formula & space group & case & theory & result \\
\hline
NaAlGe(100) & P4/nmm & film thickness 10.4 Å & PBEsol & average distance from each atom to its closest neighbor 2.742 Å; z_max − z_min of the slab's atomic positions 8.519 Å; shortest nearest-neighbor distance 2.487 Å \\
HfWN2(11-20) & P-6m2 & film thickness 5.9 Å & PBE & average distance from each atom to its closest neighbor 2.097 Å; z_max − z_min of the slab's atomic positions 4.542 Å; shortest nearest-neighbor distance 2.008 Å \\
TaNbTc2 & - & slab model of the (110) surface, ca. 9 Å thick, outermost tantalum exchanged for zirconium & PBE & average distance from each atom to its closest neighbor 2.681 Å; distance between the outermost atomic planes 7.068 Å; minimum distance d_min from a substitution site to any atom in the rest of the slab 2.804 Å \\
CaSc2ZrO6(010) & P2_1/c & film thickness 7.7 Å & PBEsol & average distance from each atom to its closest neighbor 2.019 Å; z_max − z_min of the slab's atomic positions 7.167 Å; shortest nearest-neighbor distance 1.908 Å \\
BaThTe4(110) & C2/m & film thickness 5.7 Å & r²SCAN & average distance from each atom to its closest neighbor 3.003 Å; z_max − z_min of the slab's atomic positions 6.483 Å; shortest nearest-neighbor distance 2.769 Å \\
WSeS & - & 2D form & PBEsol & average distance from each atom to its closest neighbor 2.439 Å; distance between the outermost atomic planes 3.450 Å; length of lattice vector a 5.551 Å; average distance from Se to its 3 nearest neighbors 2.529 Å; average distance from S to its 3 nearest neighbors 2.396 Å \\
Cd(001) & Fm-3m & film thickness 6.8 Å & PBE & average distance from each atom to its closest neighbor 3.191 Å; z_max − z_min of the slab's atomic positions 4.555 Å; shortest nearest-neighbor distance 3.191 Å \\
ZrTiN2 & R-3m & (10-10) surface, 3.6 Å film & PBE & average distance from each atom to its closest neighbor 2.045 Å; z_max − z_min of the slab's atomic positions 4.040 Å; shortest nearest-neighbor distance 1.943 Å \\